## Cl-substituted 4H-SiC(0001):OH (initially one OH per top-layer Si, 3.1 OH nm⁻² replaced), 0.98 nm² cell
r²SCAN+rVV10 results
remark: from a provisional projection; on the hexagonally stacked one of this polytype's two terraces; the starting surface has a lower form
mean ICOHP in the starting surface of the silicon–carbon back bonds that remain intact, surface Si subsequently bonded to 1 added Cl: -7.24 eV
post-modification mean ICOHP of surviving back bonds to C at surface Si bonded to 1 added Cl: -7.19 eV

## initially bare diamond(100), with symmetric dimers (2×1), after adsorbing 4.0 H per nm², 1.01 nm² cell
r²SCAN+rVV10 results
remark: from a provisional projection; r2SCAN+rVV10's magnetism here may be an artefact
baseline mean ICOHP per surviving C–C back bond, prior to modification, surface C that goes on to bond 1 added H: -12.84 eV
mean ICOHP of the intact C–C back bonds after modification, for surface C bonded to 1 added H: -10.18 eV